Calculated properties

In4GaAlAs6 (Cm), at 1 GPa
functional: MACE-MPA-0 (machine-learned potential)
atomic volume: 27.1 Å3/atom

hexagonal ordered Mo0.5W0.5N (No. 187)
functional: DFT (LDA)
theoretical E_gap: 0.00 eV

orthorhombic C1 Si5 Sn2 (No. 35), -3% uniaxial strain along [100]
functional: DFT-PBEsol
cell parameter a: 7.317 Å
b lattice parameter: 7.771 Å
unit cell dimension c: 5.632 Å
volumetric mass density: 4.043 g/cm3
mean nearest-neighbour (NN) spacing: 2.185 Å
shortest C–X distance (X in the first shell): 1.955 Å

Fe2Co3Ni3 (P-4m2), -0.8% biaxial strain in the (001) plane
functional: DFT-PBEsol
net magnetization: 1.50 μ_B/atom

monoclinic As3 Ga5 In1 P3 (No. 6)
functional: PBE0@PBE
theoretical E_gap: 2.16 eV

Zn2CrAs2O9 (P1)
functional: PBE+U
ΔEf: -1.72 eV/atom

rhombohedral Ge1 Sb2 Zn1 (No. 160)
functional: DFT-PBE
volumetric mass density: 5.332 g/cm3
mean nearest-neighbour (NN) spacing: 2.652 Å
cell parameter a: 4.395 Å
unit cell dimension c: 21.31 Å
⟨dNN⟩ (Sb site, 4-fold coordination): 2.692 Å

tetragonal Mo1 P1 (No. 109)
functional: DFT-PBEsol
density of states within about 0.2 eV of the Fermi energy: 0.593 states/eV per atom
Fermi-surface average of vF: 4.082 10⁵ m/s
Hill-averaged shear modulus GH: 121.0 GPa
E_Hill: 310.8 GPa
single-crystal elastic constant C11: 407.1 GPa
single-crystal elastic constant C12: 179.4 GPa